formula; space group; system; theory; density of states within about 0.4 eV of the Fermi level [states/eV per atom]; energy relative to the I-42m order with 100% unlike pairs [meV/atom]
tetragonal BeTl2GeTe4; I-42m, No. 121; ordered I-42m structure with 33% unlike-atom pairs; GGA-PBEsol; 0.301; 29.34